Computed values

compound	space group	system	functional	relative temperature coefficient of the electron-phonon resistivity, d(ln ρ)/dT, at 300 K [% per K]
Hf3Ni4Si4	Immm	-	Ziman's formula (on r²SCAN's electron-phonon coupling, with PBEsol's spin-orbit correction)	0.386
Pt2YB2C	I4/mmm	-	Ziman's formula (on r²SCAN's electron-phonon coupling, with PBEsol's spin-orbit correction)	0.398
CuHfSi2	P4/nmm	-	Ziman's formula (on r²SCAN's electron-phonon coupling, with PBEsol's spin-orbit correction)	0.394
NiAs-type SnCu	P63/mmc	-	Ziman's formula (on r²SCAN's electron-phonon coupling, with PBEsol's spin-orbit correction)	0.348
AlHf4P	I422	-	Ziman's formula (on r²SCAN's electron-phonon coupling, with PBEsol's spin-orbit correction)	0.360
Sn3GaSc2	Amm2	spin-orbit: if heavy	Ziman's formula (on r²SCAN's electron-phonon coupling, with PBEsol's spin-orbit correction)	0.353
SnZr2C MAX phase	-	-	Ziman's formula (on r²SCAN's electron-phonon coupling, with PBEsol's spin-orbit correction)	0.384
Ba2Pt3	P-3m1	spin-orbit: if heavy	Ziman's formula (on r²SCAN's electron-phonon coupling, with PBEsol's spin-orbit correction)	0.342